Crystal  Space group  Case  Theory  Result
CrV₂WN₄  P6̄m2, #187  P-6m2 order with 18% unlike pairs  PBEsol  D(E) averaged from about 0.4 eV below to about 0.4 eV above E_F 0.497 states/eV per atom
KAgO₂  Pmmm, #47  -1% biaxial strain in the (001) plane  SCAN  hole effective mass (harmonic mean over directions) 1.676 m₀; strain energy per atom 1.810 meV per atom; average in-plane stress (tensile positive) -1.388 GPa
Fe₄IrGa₅  P4/mmm, #123  on the lattice of Fe4IrAl5  r2SCAN  net magnetization 0.8 μB per atom
magnesium boron nitride  P4/mmm, #123  +1.5% biaxial strain in the (100) plane  PET-MAD-S 1.6 (machine-learned potential)  strain energy per atom 4.700 meV per atom; average in-plane stress (tensile positive) 4.589 GPa